Simulation summary

## RhTeBr (P3m1), sheet, 1 layer
HSE06+D3(BJ) results
computed Eg^dir: 2.699 eV

## MgC2O4 (P21/c, monoclinic), neutral interstitial copper atom, 28-atom host supercell, chemical potentials taken from the elemental phases
revTPSS results
remark: doubtful: it includes the strain energy of another functional's geometry
energy of formation: 3.90 eV

## Al2Ti2GeO9 (C2/m), H substituting for O (site 3 of 7), 1 in 18
r2SCAN meta-GGA results
substitutional energy: 3.77 eV

## Mn2Ge (P63/mmc, hexagonal), (10-10) slab, thickness t = 10.7 Å
HSE06 hybrid DFT results
net magnetic moment μ: 2.42 μ_B/atom

## NaGdSe2 (R-3m, rhombohedral), (11-20) slab, thickness t = 4.1 Å
HSEsol results
ionization potential (IP): 5.96 eV

## LiN3 (C2/m, monoclinic)
PET-MAD-S 1.6 (machine-learned potential) results
V/N: 10.7 Å³ per atom

## Ta7Mo (Im-3m, cubic), neutral tantalum monovacancy (next to 2 Mo and 6 Ta), 32-atom supercell, Ta-rich conditions
GGA-PBEsol results
energy of formation: 3.28 eV

## Cs2SrZn2S4 (C2/m)
r2SCAN meta-GGA results
remark: doubtful
directional harmonic mean hole mass ⟨1/mh*⟩⁻¹: 0.968 m0